Calculated properties

La$_3$Rh$_2$Al$_9$ in Immm | r²SCAN | nearest neighbours (Rh–Al): 2.56 Å | nearest neighbours (Al–Al): 2.63 Å | nearest neighbours (La–Rh): 3.18 Å | nearest neighbours (La–Al): 3.20 Å
BaRh2(SeO3)4 in P2/c | r²SCAN | mean Bader basin volume (Ba): 24.5 Å³ | mean Bader basin volume (Rh): 12.0 Å³ | mean Bader basin volume (Se): 15.5 Å³ | mean Bader basin volume (O): 13.7 Å³
YAg$_4$ in I4/m | r²SCAN | elastic constant (C16): -13.0 GPa
V3Au in Cmmm | r²SCAN | nearest neighbours (V–V): 2.55 Å | nearest neighbours (Au–Au): 2.68 Å
K$_2$MoS$_4$ in Pnma | r2SCAN+rVV10 | elastic constant (C11): 40.2 GPa | elastic constant (C12): 10.5 GPa | elastic constant (C13): 12.9 GPa | elastic constant (C22): 41.5 GPa | elastic constant (C23): 8.4 GPa | elastic constant (C33): 37.9 GPa
RbSrAsCl$_6$ in P312 | r2SCAN + spin-orbit coupling | r2SCAN gap with the coupling: 3.76 eV
La2PS in R-3m | r2SCAN+rVV10 | electrons per atom (filled shells, La 5d): 2.0 | electrons per atom (filled shells, La 4f): 0.2 | band centre from the Fermi level (filled shells, La 4f): -2.47 eV | electrons per atom (filled shells, P 3p): 3.8 | band centre from the Fermi level (filled shells, P 3p): -2.58 eV | electrons per atom (filled shells, S 3p): 4.6
C$_3$H$_3$KN$_{10}$O$_2$ in P-1 | r2SCAN+rVV10 | field gradient Vzz (K): -1.27 ×10²¹ V/m² | field gradient's asymmetry (K): 0.91 | quadrupole coupling size (K): 1.86 MHz | highest NQR line (K): 1.05 MHz
C$_2$H$_4$CuN$_8$O$_2$ in P-1 | HSE06 | sizes of the largest moments within atomic spheres (Cu): 0.78 μB
YAg$_2$Al$_2$ in I4/mmm | r²SCAN | mean Bader charge (Y): 1.75 e | mean Bader charge (Ag): -2.03 e | mean Bader charge (Al): 1.15 e
Nb$_4$Mo$_3$Rh in Pmmm | r²SCAN (remark: metallic, and in good metals electrons carry most of the heat) | bulk over shear modulus: 2.73 | longitudinal sound speed: 5.92 km/s | transverse sound speed: 2.94 km/s | mean sound speed: 3.30 km/s | Debye temperature: 386 K | minimum lattice thermal conductivity: 1.0 W/(m K)
Ca2IrPd3Si4 in P-4m2 | r²SCAN | interband ε2 (3 eV): 7.5 | interband ε2 (5 eV): 6.3
C$_{14}$H$_{19}$NO$_5$ in P1 | r2SCAN+rVV10 | mean Bader basin volume (C): 8.4 Å³ | mean Bader basin volume (H): 6.2 Å³ | mean Bader basin volume (O): 15.4 Å³ | mean Bader basin volume (N): 10.6 Å³
2H-CrSe$_2$ | r²SCAN | Curie Weiss temperature: -875 K
Y2AgZn7 in P-4m2 | r²SCAN | bulk modulus: 85 GPa
GeP$_2$ in Pa-3 | r²SCAN | field gradient Vzz (Ge): -0.33 ×10²¹ V/m² | field gradient's asymmetry (Ge): 0.00 | quadrupole coupling size (Ge): 1.59 MHz | highest NQR line (Ge): 0.264 MHz | field gradient Vzz (P): 2.34 ×10²¹ V/m² | field gradient's asymmetry (P): 0.00
Rb$_3$GaSe$_3$ in C2/m | r2SCAN+rVV10 | mean Bader charge (Rb): 0.80 e | mean Bader charge (Ga): 1.05 e | mean Bader charge (Se): -1.15 e
NbVSi in Pnma | r²SCAN | unscreened plasma energy of free electrons: 3.15 eV | least unscreened plasma energy over polarisations: 2.71 eV | lowest plasmon: 20.16 eV | sunlight absorbed by an opaque piece: 43 % | daylight through a 10 nm film: 22 % | width of hyperbolic range: 0.00 eV
ZrAuSb$_2$ in Amm2 | r²SCAN | states at Fermi level with spin-orbit coupling: 0.58 per eV per atom
Y$_2$IrAu in Fm-3m | r²SCAN | mean Bader charge (Y): 1.71 e | mean Bader charge (Ir): -1.97 e | mean Bader charge (Au): -1.45 e
Sc$_6$AgZn$_5$ in Cmmm | r²SCAN (remark: metallic, and in good metals electrons carry most of the heat) | bulk over shear modulus: 1.78 | longitudinal sound speed: 5.29 km/s | transverse sound speed: 3.00 km/s | mean sound speed: 3.33 km/s | Debye temperature: 374 K | minimum lattice thermal conductivity: 0.89 W/(m K)
cascandite (CaScSi$_3$O$_8$(OH)) | r²SCAN | hole mass (at 9° from [1−1−1]): 4.3 m_e | hole mass (at 10° from [111]): 7.8 m_e | hole mass (at 9° from [01−1]): 18 m_e
La6AsP2S3 in C2/m | r2SCAN+rVV10 | mean Bader basin volume (La): 22.6 Å³ | mean Bader basin volume (As): 33.5 Å³ | mean Bader basin volume (P): 31.8 Å³ | mean Bader basin volume (S): 29.5 Å³
ScZr2Ni4Ge2Si2 in Immm | r²SCAN | unscreened plasma energy of free electrons: 2.37 eV | least unscreened plasma energy over polarisations: 1.49 eV | lowest plasmon: 17.76 eV | sunlight absorbed by an opaque piece: 49 % | daylight through a 10 nm film: 23 % | width of hyperbolic range: 0.00 eV
Am$_5$S$_6$ in C2/m | HSE06 | calculated band gap: 0.00 eV
Ba6NiAu3 in P21/c | r²SCAN | mean Bader basin volume (Ba): 36.0 Å³ | mean Bader basin volume (Ni): 36.6 Å³ | mean Bader basin volume (Au): 48.3 Å³
Cs$_2$LiInBi$_2$ in Ibam | r2SCAN+rVV10 | electrons per atom (filled shells, Cs 5p): 5.9 | band centre from the valence band top (filled shells, Cs 5p): -9.77 eV | electrons per atom (filled shells, In 5s): 1.2 | band centre from the valence band top (filled shells, In 5s): -5.32 eV | electrons per atom (filled shells, In 5p): 1.9 | electrons per atom (filled shells, Bi 6s): 1.7
NH$_4$CsF$_2$ in Pnma | r²SCAN | shear modulus: 8.3 GPa | Young's modulus: 21.6 GPa | Poisson ratio: 0.30 | density: 3.10 g/cm³ | hydrostatic bulk modulus: 17.5 GPa | universal anisotropy index: 0.18
NiRuRh in Imm2, 99Ru Mössbauer parameters | r²SCAN | isomer shift against Ru metal (Ru): -0.02 mm/s | quadrupole coupling (Ru): 0.14 mm/s | field gradient Vzz (Ru): 1.84 ×10²¹ V/m² | field gradient's asymmetry (Ru): 0.98
C15H15Cl2N5OPd in P-1 | r2SCAN+rVV10 | nearest neighbours (N–H): 1.02 Å | nearest neighbours (C–H): 1.08 Å | nearest neighbours (C–N): 1.15 Å | nearest neighbours (C–O): 1.22 Å | nearest neighbours (Pd–N): 2.01 Å | nearest neighbours (Pd–Cl): 2.30 Å
Sr$_3$Ag$_2$ in R-3 | r²SCAN | unscreened plasma energy of free electrons: 2.52 eV | least unscreened plasma energy over polarisations: 2.32 eV | lowest plasmon: 4.39 eV | width of clear window above plasmon: 0.00 eV | plasmonic quality −ε1/ε2 at 633 nm: 1.2 | sunlight absorbed by an opaque piece: 32 %
Au$_2$CuAl in C2/m | r²SCAN | absorption of a small sphere in water (400 to 700 nm): 21 μm²/μm³ | absorption of a small sphere in water (700 to 1350 nm): 2.9 μm²/μm³